DFT results

Calculations on a (110) film of MgAg2La (about 10 Å thick (on the ordered crystal's own axes), with Ca for the outermost La) with DFT (PBEsol) yield a WF of 2.88 eV. Calculations on a (110)-cut slab of Al2NiRu (around 10 Å in thickness) with DFT (PBEsol) yield a WF of 4.89 eV. With DFT (PBE), we obtain for the (110) surface plane of Ag (Fm-3m) (slab thickness = 5.7 Å) a WF of 4.11 eV. As measured, the (110) surface of Ag (Fm-3m) has a work function of 4.5 eV (single crystal, (110) face). With AM05, we obtain for the (110) surface plane of alpha-MoSi2 (slab thickness = 6.8 Å) a WF of 4.16 eV. Experiment gives MoSi2 (I4/mmm) a work function of 4.5 eV. With DFT (PBE), we obtain for the (10-10) surface plane of CNTi2 (P-3m1) (slab thickness = 7.8 Å) a WF of 2.97 eV. Calculations on the (110) surface plane of B2 AlPt (Pm-3m) (slab thickness = 8.7 Å) with DFT (PBEsol) yield a WF of 4.79 eV. With DFT (PBEsol), we obtain for the (100) surface plane of AsIn3P2 (I4/mmm) (slab thickness = 3.9 Å) (remark: doubtful) a WF of 4.62 eV. Calculations on the (110) surface plane of Cu2Ni (Fm-3m) (slab thickness = 9.4 Å) with DFT-LDA yield a WF of 5.23 eV. Calculations on the (11-20) surface plane of WC-type NV (P-6m2) (slab thickness = 8.2 Å) with DFT (PBEsol) yield a WF of 4.16 eV. Experiment gives NV (Fm-3m) a work function of 3.56 eV. Calculations on the (100) surface of TiMn2Sn (Ama2) (6.6 Å film) with PW91 (remark: doubtful) yield a WF of 3.95 eV. Calculations on the (010) surface plane of As2Ga3Sb (Imm2) (slab thickness = 6.2 Å) with DFT (PBEsol) yield a WF of 4.71 eV. Calculations on a (10-10)-cut slab of Pd (around 9 Å in thickness) with DFT (PBEsol) yield a WF of 5.30 eV.